| compound | space group | case | method | result |
|---|---|---|---|---|
| double perovskite Cs$_2$InSbCl$_6$ | - | - | r²SCAN | net magnetic moment μ 0.00 Bohr magnetons per atom |
| AlHf$_2$O$_3$ | P-1, triclinic | - | r²SCAN | net magnetic moment μ 0.00 Bohr magnetons per atom |
| P$_4$S$_3$ | R3m, rhombohedral | - | HSE | calculated bandgap energy 3.20 eV |
| SrCaPd$_2$O$_5$ | P2$_1$2$_1$2, orthorhombic | - | r²SCAN | formation enthalpy -1.72 eV atom⁻¹ |
| Li3O | P4/nmm | - | r²SCAN | net magnetic moment μ 0.00 Bohr magnetons per atom |
| GeIr2O7 | P42/mnm | - | PET-OMat, harmonic, on a structure that the potential relaxed and DFT didn't | lowest Γ-point optical phonon frequency from a machine-learned potential (negative if imaginary) 40 1/cm; highest zone-centre mode wavenumber from an ML force field neglecting LO/TO splitting 762 1/cm; MLIP-predicted frequency of the softest cell-doubling mode (negative for an unstable mode) 21 1/cm; most negative phonon frequency (MLIP, 0 if no imaginary modes) 0 1/cm; phonon ω$_{max}$ (MLIP) 768 1/cm; average vibrational frequency calculated with a machine-learned force field 398 1/cm |
| CuAuCdO | Pc, monoclinic | - | r²SCAN | net magnetic moment μ 0.00 Bohr magnetons per atom |
| Rh$_2$ZrS$_5$ | R-3c, rhombohedral | - | r2SCAN+rVV10 | atomic volume 18.5 A^3/atom |
| LiAlW2N4 | Pnnm | (101) surface | r²SCAN | surface formation energy 2.74 J m-2 |
| Ni3VO5 | R-3m | - | r2SCAN+U | calculated bandgap energy 1.42 eV |
| Au2RuO6 | P-1 | - | r²SCAN | theoretical density 6.66 g/cc; signed distance to the hull of all other phases (positive above) 82 meV/atom; crystal binding energy relative to isolated atoms 3.75 eV atom⁻¹; DOS(E$_F$) 0.28 per eV per atom |
| TiMoAl$_6$(112) surface | P4/mmm, tetragonal | - | r²SCAN | surface formation energy 1.60 J m-2 |
| Mg$_{19}$SbC$_2$ON$_7$S$_2$ | P6$_3$/mmc, hexagonal | - | r²SCAN | theoretical density 2.84 g/cc; signed distance to the hull of all other phases (positive above) 73 meV/atom; crystal binding energy relative to isolated atoms 3.77 eV atom⁻¹ |
| NbCrSn$_4$ | F222, orthorhombic | - | GGA-PBEsol | atomic volume 20.5 A^3/atom |
| La$_2$Pd$_2$S$_5$ | C2/m, monoclinic | - | r2SCAN+rVV10 | formation enthalpy -1.46 eV atom⁻¹ |
| TlTiF$_5$ | Pnma, orthorhombic | - | r2SCAN+rVV10 | formation enthalpy -3.26 eV atom⁻¹ |